Computed values

GFN1-xTB (tight binding) gives IrNi3Si4 [Pm] (remark: doubtful: it relaxed to a cell whose proportions differ from the given one's by over 8%) a cell volume per atom of 14.2 Å3/atom.

PET-OMAD-S (machine-learned potential) gives ZnAl2Se4 [Fmm2] an energy relative to the ordered I-4 structure of 6.098 meV/atom.